First-principles data

GFN1-xTB (tight binding) gives Ge<sub>13</sub>Si [R3] a bulk modulus B of 68 GPa. SevenNet-0 (machine-learned potential) gives the (001) surface of In<sub>2</sub>O<sub>3</sub> (diindium trioxide) [C2/m] (13.2 Å film) an E<sub>surf</sub> of 0.69 J/m^2. HSE06 predicts that InSnVBr<sub>6</sub> [P312] has a theoretical widest DOS gap near the Fermi level E<sub>F</sub> of 2.165 eV and a maximum local spin moment of 2.564 Bohr magnetons. PBEsol predicts that YRh<sub>3</sub>P [I4mm] has a bulk modulus B of 188 GPa. WC predicts that the (0001) Cs<sub>2</sub>TaBr<sub>6</sub> surface [P-3m1] (12.5 Å film) has a density of electronic states g(E) within roughly 0.2 eV on either side of the Fermi level of 1.032 states/eV per atom. HSE06 predicts that the (110) V<sub>3</sub>PdCu surface [I4mm] (4.2 Å film) (remark: doubtful: it includes the strain energy of another functional's geometry) has an E<sub>surf</sub> of 2.09 J/m^2. PET-OMAD-S (machine-learned potential) gives Cu<sub>2</sub>HfP<sub>2</sub> [P-3m1] a ΔH<sub>f</sub> of -0.67 eV atom⁻¹. r2SCAN+rVV10 gives neutral interstitial Co (Co<sub>i</sub>) in CaCoF<sub>5</sub> [C2/c] (28-atom cell) (remark: not the ground state) a net spin magnetization integrated over the cell of 17 Bohr magnetons and a maximum local spin moment of 3.063 Bohr magnetons.